First-principles data

Within r²SCAN, tetragonal YAg₄Al₂ in I4/mmm is found to have an Y 4d contribution to N(E_F) in states per eV per Y atom of 0.95, an Ag 4d contribution to N(E_F) in states per eV per Ag atom of 0.055 and an Al 3p contribution to N(E_F) in states per eV per Al atom of 0.37.

Within r²SCAN, orthorhombic Y₃Ga₇Al₂ in Cmmm is found to have a N(E_F) of 0.29 per eV per atom.